Computed values

monoclinic ZnSnAsP (Cc), (11-1) surface by r2SCAN+rVV10 (remark: may be polar) → surface energy 1.00 J/m2